DFT results

compound & functional & remark & log10 of the rate constant in cm³ molecule⁻¹ s⁻¹ (100 °C, high-pressure limit) & log10 of the rate constant in cm³ molecule⁻¹ s⁻¹ (200 °C, high-pressure limit) & log10 of the rate constant in cm³ molecule⁻¹ s⁻¹ (300 °C, high-pressure limit) & log10 of the rate constant in cm³ molecule⁻¹ s⁻¹ (400 °C, high-pressure limit) \\
\hline
vapor-phase exchange reaction of WBr5 with SiH3N(CH3)2 yielding W(N(CH3)2)Br4 and SiH3Br & transition-state theory with Eckart tunneling on PBE0-D3(BJ)//ωB97X-D3(BJ) (ωB97X-V for some structures) & not checked against measurements; overstated, as the saddle lies below the reactants; strong spin-orbit coupling is left out & -18.1 & -17.8 & -17.6 & -17.4 \\
vapor-phase conversion of PtF$_6$ and SiH$_2$Cl$_2$ into PtClF$_5$ and SiH$_2$ClF by exchange of ligands & transition-state theory with Eckart tunneling on ωB97M-V//ωB97X-D3(BJ) & not checked against measurements; in ωB97M-V at 300 °C it's limited by collisions, so only an upper bound; a lower saddle may exist; overstated, as the saddle lies below the reactants; strong spin-orbit coupling is left out & -9.6 & -9.5 & -9.5 & -9.5 \\
gas-phase abstraction ScCp2Cl + CH3 → ScCp2 + CH3Cl & transition-state theory with Eckart tunneling on ωB97M-V//ωB97X-D3(BJ) & not checked against measurements & -29.0 & -25.8 & -23.6 & -22.1 \\
the gas-phase ligand exchange In(CH3)3 + SiF4 → In(CH3)2F + SiF3CH3 & transition-state theory with Eckart tunneling on ωB97M-V//ωB97X-D3(BJ) & not checked against measurements & -23.3 & -21.5 & -20.3 & -19.4 \\
gas-phase protolytic ligand exchange between NbBr$_5$ and (CH$_3$)$_3$CNH$_2$ forming Nb((CH$_3$)$_3$CNH)Br$_4$ and HBr & transition-state theory with Eckart tunneling on PBE0-D3(BJ)//ωB97X-D3(BJ) & the same calculation in ωB97M-V missed its lab check on rates & -20.1 & -19.1 & -18.5 & -18.0 \\
gas-phase reaction W(NH$_2$)$_3$Br$_2$ + NH$_3$ → W(NH$_2$)$_4$Br + HBr & transition-state theory with Eckart tunneling on r2SCAN-D4//ωB97X-D3(BJ) & the same calculation in ωB97M-V missed its lab check on rates; strong spin-orbit coupling is left out & -18.5 & -16.8 & -16.0 & -15.4 \\
gas-phase reaction SiHFI$_2$ + HF → SiF$_2$I$_2$ + H$_2$ & transition-state theory with Eckart tunneling on r2SCAN-D4//ωB97X-D3(BJ) & the same calculation in ωB97M-V missed its lab check on rates & -29.3 & -26.0 & -23.8 & -22.2 \\
gas-phase reaction between W(CH$_3$)$_6$ and NH$_2$ yielding W(CH$_2$)(CH$_3$)$_5$ and NH$_3$ by abstraction & transition-state theory with Eckart tunneling on r2SCAN-D4//ωB97X-D3(BJ) & not checked against measurements & -12.9 & -12.9 & -12.9 & -12.9 \\